First-principles data

Formula & Symmetry & System & Method & Remark & Magnetic moment [μ_B/atom] \\
\hline
Ru2Co2PtAl5 & P4mm, #99 & uniaxial strain ∥ [001]: -2.4% & PBE & - & 0.03 \\
Co2BO3F & Pnma, #62 & - & r2SCAN & - & 0.00 \\
MnFePtNi & Pmmm, #47 & biaxial ε_∥ = +1.2%, (001) plane & LDA & - & 0.00 \\
VF3 & R-3c & - & LAK & - & 0.50 \\
MnFePt2 & Pmmm, #47 & - & PBEsol & not the ground state & 1.86 \\
VNbO4 & Cmmm, #65 & biaxial ε_∥ = +2%, (010) plane & PBEsol & - & 0.31 \\
NbCrP & Pnma & - & PBE & - & 0.48 \\
MnBi2P2I2 & R-3m & -0.5% biaxial strain in the (0001) plane & LDA & - & 0.66 \\
SbVSe4 & P63/mmc, #194 & -3.6% biaxial strain parallel to (0001), zero out-of-plane strain & PBE+D3(BJ) & - & 0.13 \\
MnFeNi6 & P4/mmm & +1.6% biaxial strain in the (001) plane & PBEsol & - & 1.23 \\
Cs2In2Cr2O7 & P-31m, #162 & - & r2SCAN & - & 0.46 \\
ScFe7O12 & Cm & - & PBE+U & - & 0.25 \\
MnPtCo2Ni4 & Pmm2 & - & PBE & - & 0.99 \\
cubic CaVO3 & Pm-3m, #221 & external pressure of 6 GPa & PBE & doubtful & 0.07 \\
MgMnTe2 & P3m1, #156 & - & rSCAN & not the ground state & 1.25 \\
ZrVN2 & Imm2, #44 & - & r2SCAN & - & 0.25 \\